Computed values

* Sr2AgN [Cmcm]: r²SCAN number of electrons in occupied 4d states per Ag atom 9.9, occupied Ag 4d band center relative to the Fermi level -4.74 eV, number of electrons in occupied 2p states per N atom 4.8, occupied N 2p band center relative to the Fermi level -1.25 eV
* Ba3EuPa2O9 [C2]: r²SCAN mean Bader basin volume V$_{Bader}$ of Ba 24.8 Å3, mean Bader basin volume V$_{Bader}$ of Eu 17.4 Å3, mean Bader basin volume V$_{Bader}$ of Pa 15.7 Å3, mean Bader basin volume V$_{Bader}$ of O 15.4 Å3